1. Cd4Zn3S6Se (R3m), biaxial ε∥ = -0.5%, (0001) plane: HSE lowest ω_opt(Γ) (< 0 if imaginary) 25.58 1/cm
2. PbHg2ZnTe4 (R3m): r²SCAN harmonic average of the effective mass of holes over crystal directions 0.464 m_e
3. Ni2CuGa (P4/mmm): HSEsol theoretical electronic band gap 0.00 eV
4. In5PAs2Sb2 (Imm2): GGA-PBEsol lowest ω_opt(Γ) (< 0 if imaginary) 37.25 1/cm, mean κ_lat (T = 300 K) 9.660 W/m-K, average lattice thermal conductivity of the isotopically pure crystal at 300 K 9.679 W/m-K
5. ordered MgS0.4Te0.6 (I-4m2): GGA-PBEsol cell volume per atom 28.4 A^3/atom
6. SnC (P4_2/mnm): GGA-PBEsol cell volume per atom 16.7 A^3/atom
7. BaHgBiH (P4/nmm): PET-MAD-S 1.6 (machine-learned potential) bulk modulus B 32 GPa
8. Ba2Rh (P-3m1), on the lattice of Ba2Au: GGA-PBEsol theoretical electronic band gap 0.00 eV
9. ScAuO2 (R-3m): DFT-LDA (remark: doubtful) effective mass of electrons 0.63 m_e
10. Co2AlSi (Immm): r²SCAN cell volume per atom 10.8 A^3/atom
11. TeAsCl (P3m1): BEEF-vdW effective mass of electrons 0.22 m_e
12. NaBeAs (P-6m2): r²SCAN (remark: doubtful) effective mass of electrons 0.39 m_e